Simulation summary

transition-state theory on RPBE//r²SCAN+rVV10 gives the reaction Ga(CH3)2* + H* → GaCH3* + CH4(g) (elimination from an adsorbed fragment; the group's CH3 leaves with the other site's H) at the two atoms of one dimer (Ge-Ga(CH3)2 and Ge-H) on otherwise H-covered Ge(001)-2×1 (2.56 nm² cell) (remark: not checked against measurements) a log10 of the rate constant in s⁻¹ at 300 °C of -2.8, a log10 of the rate constant in s⁻¹ at 400 °C of -0.6 and a log10 of the rate constant in s⁻¹ at 500 °C of 1.1.

DFT-r2SCAN gives diffusion of the pair of substitutional Ge and a vacancy on Si sites along the (114)[1-10] symmetric tilt grain boundary in C11b WSi2 (remark: not checked against measurements; may be too low, as the bulk's cell is small) a point-defect segregation energy from bulk WSi2 (negative if exothermic) of -2.50 eV.